First-principles data

When a sheet of InGaSe2 (space group Pmm2) (1 layer) is calculated with r2SCAN+D3(BJ), the cleavage energy is 0.25 J m⁻².
We ran r²SCAN on a carbon-on-nitrogen substitution in Zr4PN2 (space group Cmcm, no. 63) (1-in-8 replacement) and found that its lattice parameter along the a axis is 3.396 angstrom, its unit cell dimension b is 10.92 angstrom, its lattice constant c is 11.44 angstrom, its doped-site bond distance d_avg, averaged over the 6 nearest neighbours is 2.313 angstrom and its ΔV_atom/V_atom is 0.741 %.
When the KZrSe2F (010) surface (space group P21/m, no. 11) (7.7 Å thick) is calculated with HSE, the calculated E_gap is 2.91 eV.
When the Pt2Te (0001) surface (space group P63/mmc, no. 194) (13.0 Å thick) is calculated with r2SCAN+SOC, the density of electronic states g(E) within roughly 0.2 eV on either side of the Fermi level is 0.391 states/eV per atom.
We ran GGA-PBEsol on a neutral missing potassium atom in K4AgAuP2 (space group C2/m, no. 12) (32-atom supercell, elemental reference states) and found that its defect formation enthalpy ΔHf is 1.37 eV.
When CsRu2AsP (space group Cmcm) is calculated with BEEF-vdW, the formation energy is -0.51 eV per atom.
We ran r2SCAN+D3(BJ) on an isolated sheet of In2Ga2Se3Te (space group Pm, no. 6) (2L) (remark: doubtful) and found that its electron affinity (EA) is 4.41 eV.
We ran N12 on the OsTe2 (010) surface (space group Pnnm, no. 58) (12.8 Å thick) and found that its IP is 4.40 eV.